In2Na2Cs8OS7 (space group P1, no. 1) by r2SCAN+rVV10 → mass density 3.99 g/cm³, energy relative to competing phases 19 meV per atom, cohesive energy (E_coh) 3.26 eV per atom
Nb6Na2C3O6 (space group P63/mcm, no. 193), (0001)-oriented surface by r2SCAN meta-GGA → surface energy γ 0.60 J m⁻²
TiSb12O20 (space group I23) by r2SCAN meta-GGA → cell volume per atom 15.1 Å³/atom
Sc4BaTe6 (space group P2/m, no. 10) by r2SCAN meta-GGA → formation enthalpy -1.50 eV per atom
Cu2Ti2GeSi (space group Pmn21, no. 31), (120)-oriented surface by r2SCAN meta-GGA → surface energy γ 1.62 J m⁻²
MoWBa2O8 (space group I-4, no. 82) by r2SCAN meta-GGA → cell volume per atom 16.8 Å³/atom
strontium zincate (space group P3121, no. 152) by r2SCAN meta-GGA → electronic dielectric permittivity εel (r2SCAN meta-GGA) 3.64
Sr4Ti4Ge5O22 (space group P21/c) by r2SCAN meta-GGA → electronic dielectric permittivity εel (r2SCAN meta-GGA) 3.92
Ga16PtCa7Se16S16 (space group P2, no. 3) by r2SCANh → computed smallest valence-to-conduction band separation at the same k-point 3.02 eV, mass density 4.19 g/cm³, energy relative to competing phases 40 meV per atom
NbAcO4 (space group P2/c, no. 13) by r2SCAN+rVV10 → shear modulus 50 GPa, Young's modulus (Y) 133 GPa
Mg10Cd4SnTe16 (space group Pma2), interstitial Ag by r2SCAN+rVV10 → ΔV on adding one Ag atom 25.5 Å³, change in total magnetic moment of the cell on adding one Ag atom 0.00 μ_B
beta-copper monoiodide (space group P-3m1, no. 164), (10-12)-oriented surface by r2SCAN+D4 → surface energy γ 0.17 J m⁻²
Hf2LuO4N (space group Cmcm, no. 63), (110)-oriented surface by r2SCAN meta-GGA → surface energy γ 1.12 J m⁻²
KNaCdTe2 (space group P3m1) by HSE06 hybrid DFT → computed Eg 1.44 eV
Pd15Se2 (space group P4mm, no. 99) by r2SCAN meta-GGA → cell volume per atom 16.1 Å³/atom
Li2SiTeO6 (space group R3, no. 146), (0001)-oriented surface by r2SCAN+rVV10 → surface energy γ 0.44 J m⁻²
BiCu2SbSe4 (space group Pmn21) by r2SCAN+D4 → shear modulus 23 GPa, Young's modulus (Y) 59 GPa
claudetite (arsenious oxide) by r2SCAN+D4 → shear modulus 14 GPa, Young's modulus (Y) 35 GPa [lab value: As2O3 (amorphous): shear modulus 4.5 GPa, Young's modulus 11.9 GPa]
WTi7CuLu15O40 (space group P1, no. 1) by r2SCANh → formation enthalpy -3.48 eV per atom
lithium indium ditelluride (space group I-42d, no. 122), (110)-oriented surface, atoms: as cut, against: water by r2SCAN+rVV10 → ionisation potential from a semi-local functional 5.23 eV, electron affinity (semilocal DFT) 3.15 eV
Ag2Nb3O7F3 (space group Cc) by r2SCAN+rVV10 → computed Eg 1.93 eV
Ni5Sc4Si (space group P4/m, no. 83) by r2SCAN meta-GGA → mass density 5.70 g/cm³, energy relative to competing phases 148 meV per atom, cohesive energy (E_coh) 4.88 eV per atom, DOS at the Fermi level 0.69 per eV per atom
AlTi5GeSi8 (space group P-1, no. 2) by r2SCAN meta-GGA → bulk modulus K 142 GPa
silicon dicarbodiimide (space group P-4n2, no. 118), (212)-oriented surface by r2SCAN meta-GGA (remark: perhaps lowered by a distortion) → surface energy γ 1.27 J m⁻²
NaMgAuSnO4 (space group P21/c) by r2SCAN meta-GGA → electronic dielectric permittivity εel (r2SCAN meta-GGA) 4.71
B31 rhodium monogermanide, (001)-oriented surface by r2SCAN meta-GGA → surface energy γ 1.65 J m⁻²
NiLa4SrS4 (space group Cmcm, no. 63) by DFT (PBEsol) → bulk modulus K 70 GPa
Y2NaO2 (space group I4/mmm, no. 139) by r2SCAN+rVV10 → cell volume per atom 24.7 Å³/atom
Ti2Sr2BaO7 (space group I4/mmm, no. 139), (001)-oriented surface by r2SCAN meta-GGA → surface energy γ 0.73 J m⁻²
vanadyl arsenate (space group P-1, no. 2) by r2SCAN+rVV10 → bulk modulus K 55 GPa
SrBaSiO4 (space group Pnma, no. 62) by HSE06 hybrid DFT → computed Eg 6.54 eV
CrNaF6 (space group Pnma, no. 62) by r2SCAN+U+rVV10 → bulk modulus K 29 GPa